Calculated properties

Task: estimate the PBE result for Ga$_2$GeO$_7$Si in Cm, no. 8 (remark: doubtful).
Answer: hole effective mass (harmonic mean over directions) 2.160 m_e

Q: What does LDA give for GeO$_6$Si$_2$ in C222, no. 21 (at 10 GPa) (remark: doubtful)?
A: The hole effective mass (harmonic mean over directions) is 2.220 m_e.

Q: What does PBE give for Pb2InPO6 in Pmm2 (remark: doubtful)?
A: The hole effective mass (harmonic mean over directions) is 0.400 m_e.

Task: estimate the PBEsol result for ScPb2NbO6 in Amm2 (-1.5% biaxial strain in the (100) plane).
Answer: hole effective mass (harmonic mean over directions) 0.606 m_e

Q: What does PBE give for BiKO$_6$Zr$_2$ in Amm2, no. 38?
A: The hole effective mass (harmonic mean over directions) is 1.780 m_e.

Q: What does AM05 give for Pb$_3$S$_2$Se in P-3m1, no. 164 (remark: doubtful)?
A: The hole effective mass (harmonic mean over directions) is 0.123 m_e.

Task: estimate the LDA result for B$_2$NP in P-6m2, no. 187.
Answer: hole effective mass (harmonic mean over directions) 0.106 m_e

Task: estimate the LDA result for Al$_2$LaO$_6$Sc in P4/mmm, no. 123 (on the lattice of LaYAl2O6) (remark: doubtful).
Answer: hole effective mass (harmonic mean over directions) 0.834 m_e

Q: What does revTPSS give for AsLi$_2$O$_6$Ta in R-3, no. 148 (on the lattice of Li2TaNbO6)?
A: The hole effective mass (harmonic mean over directions) is 5.753 m_e.

Q: What does PBEsol give for K5AuO2I2 in Pbam (at 4 GPa) (remark: doubtful: the result may have an error that comes from the set-up or the analysis)?
A: The hole effective mass (harmonic mean over directions) is 3.782 m_e.

Task: estimate the r2SCAN result for BrFRb$_2$ in P4/mbm, no. 127 (+0.5% uniaxial strain along [100]) (remark: doubtful).
Answer: hole effective mass (harmonic mean over directions) 1.088 m_e

Q: What does r2SCAN give for CsSb$_2$Se$_4$ in P-1, no. 2 (+3% biaxial strain in the (001) plane)?
A: The hole effective mass (harmonic mean over directions) is 0.707 m_e.

Q: What does WC give for Cu2PbGeS4 in I-4 (-1.2% biaxial strain in the (001) plane)?
A: The hole effective mass (harmonic mean over directions) is 0.802 m_e.

Q: What does PBE give for ordered MgSe$_{0.8}$Te$_{0.2}$ in I-4m2, no. 119?
A: The hole effective mass (harmonic mean over directions) is 0.714 m_e.

Task: estimate the GLLB-SC result for Mg3CdO4 in Pm-3m (remark: doubtful).
Answer: hole effective mass (harmonic mean over directions) 0.778 m_e

Task: estimate the PBE result for AlO$_8$Sn$_2$V in I-4, no. 82.
Answer: hole effective mass (harmonic mean over directions) 4.808 m_e

Task: estimate the optB86b-vdW result for a 2D form of ordered W$_{0.5}$Mo$_{0.5}$Se$_2$ (-0.8% biaxial strain in its plane).
Answer: hole effective mass (harmonic mean over directions) 0.552 m_e

Task: estimate the GFN1-xTB (tight binding) result for 4H-CGe (-2% biaxial strain in the (0001) plane).
Answer: hole effective mass (harmonic mean over directions) 0.605 m_e, elastic strain energy 12.45 meV per atom and ⟨σ$_∥$⟩ (tension positive) -8.296 GPa

Task: estimate the LDA result for GeO$_6$SnZn$_2$ in R3, no. 146.
Answer: hole effective mass (harmonic mean over directions) 2.369 m_e

Q: What does PBEsol give for Na2FeO3 in Cmc21 (remark: doubtful: the gap is so narrow that the bands may be inverted)?
A: The hole effective mass (harmonic mean over directions) is 1.801 m_e.

Task: estimate the PBE result for AlInN$_5$Sc$_3$ in Cm, no. 8 (+3.6% biaxial strain in the (100) plane).
Answer: hole effective mass (harmonic mean over directions) 0.546 m_e, elastic strain energy 33.12 meV per atom and ⟨σ$_∥$⟩ (tension positive) 11.97 GPa

Task: estimate the RPBE+D3 result for Br$_3$KSr in P4/mbm, no. 127 (remark: doubtful).
Answer: hole effective mass (harmonic mean over directions) 1.582 m_e

Q: What does RPBE give for PbAl2HfO6 in P4/mmm (at 4 GPa) (remark: doubtful)?
A: The hole effective mass (harmonic mean over directions) is 2.301 m_e.

Q: What does PBEsol give for Cs$_2$GaInSe$_4$ in I-42m, no. 121?
A: The hole effective mass (harmonic mean over directions) is 0.552 m_e, the isotropic shear modulus μ (Hill approximation) is 11.60 GPa, the Hill Young's modulus E$_H$ is 29.63 GPa, the C$_{11}$ is 36.93 GPa and the C$_{12}$ is 11.02 GPa.